{"compound": "orthorhombic TiNbSi₄", "space_group": "F222", "method": "PBE", "volume [A^3/atom]": 14.5}